DFT results

gaseous HfF2(OH)2, name: difluorodihydroxohafnium
functional: ωB97M-V//ωB97X-D3(BJ)
remark: not checked against measurements; the ion is at best metastable; a dipole-bound anion wouldn't show in this basis
adiabatic electron affinity Eea: -0.30 eV

gaseous (CH3)3SiCH2Si(CH2)(CH3)2
functional: ωB97M-V//ωB97X-D3(BJ)
remark: not checked against measurements
adiabatic electron affinity Eea: 1.08 eV

gaseous Ir(CO)(CNMe), name: carbonyl(methyl isocyanide)iridium
functional: ωB97M-V//ωB97X-D3(BJ)
remark: not checked against measurements; unsure, as CCSD(T) disagrees
adiabatic electron affinity Eea: 1.05 eV
vertical detachment energy of the anion: 2.22 eV

gaseous IrMe(CO), name: carbonyl(methyl)iridium
functional: PBE0-D3(BJ)//ωB97X-D3(BJ)
remark: not checked against measurements; includes a large, rough spin-orbit shift
adiabatic electron affinity Eea: 2.09 eV

gaseous ScCl(OMe), name: chloro(methoxo)scandium
functional: ωB97M-V//ωB97X-D3(BJ)
remark: not checked against measurements
adiabatic electron affinity Eea: 1.01 eV

gaseous Si(NiPr2), name: (diisopropylamido)silicon
functional: ωB97M-V//ωB97X-D3(BJ)
remark: not checked against measurements; a ground state's spin is unsure; more diffuse functions might bind the anion more
adiabatic electron affinity Eea: 0.05 eV
vertical detachment energy of the anion: 0.14 eV

gaseous ZrCl(OMe)3, name: chlorotrimethoxozirconium
functional: PBE0-D3(BJ)//ωB97X-D3(BJ)
remark: not checked against measurements; the ion is at best metastable; a dipole-bound anion wouldn't show in this basis
adiabatic electron affinity Eea: -0.02 eV

gaseous TaEtCl3, name: trichloro(ethyl)tantalum
functional: B2GP-PLYP-D3(BJ)//ωB97X-D3(BJ)
remark: not checked against measurements; a ground state's spin is unsure
adiabatic electron affinity Eea: 1.28 eV
vertical detachment energy of the anion: 1.69 eV

gaseous Rh(OAc), name: (acetato)rhodium
functional: r2SCAN-D4//ωB97X-D3(BJ)
remark: not checked against measurements; a ground state's spin is unsure
adiabatic electron affinity Eea: 1.06 eV
vertical detachment energy of the anion: 1.46 eV

gaseous CuCp, name: (cyclopentadienyl)copper
functional: ωB97M-V//ωB97X-D3(BJ)
remark: not checked against measurements; a structure keeps a stray imaginary mode
adiabatic electron affinity Eea: 0.72 eV
vertical detachment energy of the anion: 1.07 eV

gaseous Si(CF3)F, name: fluoro(trifluoromethyl)silicon
functional: B2GP-PLYP-D3(BJ)//ωB97X-D3(BJ)
adiabatic electron affinity Eea: 1.37 eV

gaseous TiH2, name: titanium dihydride
functional: PBE0-D3(BJ)//ωB97X-D3(BJ)
remark: not checked against measurements; a ground state's spin is unsure
adiabatic electron affinity Eea: 0.66 eV

gaseous FeF(CO)4, name: tetracarbonylfluoroiron
functional: B2GP-PLYP-D3(BJ)//ωB97X-D3(BJ)
remark: not checked against measurements; the double hybrid and the other functionals disagree
adiabatic electron affinity Eea: 3.54 eV
vertical detachment energy of the anion: 4.33 eV

gaseous PH2(CF3), name: (trifluoromethyl)phosphine
functional: PBE0-D3(BJ)//ωB97X-D3(BJ)
remark: not checked against measurements; the ion is at best metastable
adiabatic electron affinity Eea: -0.56 eV
vertical detachment energy of the anion: 1.26 eV

gaseous dmae, name: 2-dimethylaminoethoxyl radical
functional: r2SCAN-D4//ωB97X-D3(BJ)
remark: this method's mean absolute error is over its lab check's limit
adiabatic electron affinity Eea: 1.50 eV

gaseous Bi(vinyl)3, name: trivinylbismuth
functional: ωB97M-V//ωB97X-D3(BJ)
remark: not checked against measurements; the ion is at best metastable
adiabatic electron affinity Eea: -0.29 eV
vertical detachment energy of the anion: 0.59 eV

gaseous SiH(PH3), name: hydrido(phosphine)silicon
functional: ωB97M-V//ωB97X-D3(BJ)
remark: not checked against measurements
adiabatic electron affinity Eea: 0.66 eV

gaseous Mo(OH)4, name: tetrahydroxomolybdenum
functional: PBE0-D3(BJ)//ωB97X-D3(BJ)
remark: not checked against measurements; a ground state's spin is unsure
adiabatic electron affinity Eea: 0.71 eV
vertical detachment energy of the anion: 2.12 eV

gaseous Ta(OH)3, name: trihydroxotantalum
functional: CCSD(T)//ωB97X-D3(BJ)
remark: not checked against measurements; the ion is at best metastable
adiabatic electron affinity Eea: 0.02 eV
vertical detachment energy of the anion: 0.72 eV

gaseous TiCl2(OSiMe3), name: dichloro(trimethylsiloxo)titanium
functional: ωB97M-V//ωB97X-D3(BJ)
remark: not checked against measurements
adiabatic electron affinity Eea: 1.55 eV

gaseous In(OH), name: hydroxoindium
functional: PBE0-D3(BJ)//ωB97X-D3(BJ)
remark: not checked against measurements; more diffuse functions might bind the anion more
adiabatic electron affinity Eea: 0.15 eV
vertical detachment energy of the anion: 0.21 eV

gaseous AlH(OH)2, name: hydridodihydroxoaluminium
functional: CCSD(T)//ωB97X-D3(BJ)
remark: not checked against measurements; the ion is at best metastable
adiabatic electron affinity Eea: -0.05 eV
vertical detachment energy of the anion: 0.81 eV

gaseous ZrClI, name: chloroiodozirconium
functional: r2SCAN-D4//ωB97X-D3(BJ)
remark: not checked against measurements; a ground state's spin is unsure
adiabatic electron affinity Eea: 1.42 eV

gaseous Ir(EtCp)(C2H4)2, name: (ethylcyclopentadienyl)bis(ethylene)iridium
functional: r2SCAN-D4//ωB97X-D3(BJ)
remark: not checked against measurements; the ion is at best metastable
adiabatic electron affinity Eea: -0.37 eV
vertical detachment energy of the anion: 0.43 eV